Formula & System & Method & Remark & Potential energy of interaction with the atoms 0.8 Å apart [eV] & Potential energy of interaction with the atoms 0.9 Å apart [eV] & Potential energy of interaction with the atoms 1 Å apart [eV] & Potential energy of interaction with the atoms 1.1 Å apart [eV] \\
\hline
Ba–La pair (neutral atoms, isolated) & lowest electronic state found, relative to the separate atoms & scalar-relativistic r2SCAN & not checked against measurements & 793.3 & 508.1 & 338.3 & 234.0 \\